First-principles data

We ran RPBE on B migration along the hcp Ru (202̄1)[12̄10] symmetric tilt GB (remark: the same calculation in r2SCAN missed its lab check) and found that its B interstitial migration barrier along [12̄10] is 0.91 eV and its B interstitial migration barrier along [101̄4̄] is 3.11 eV.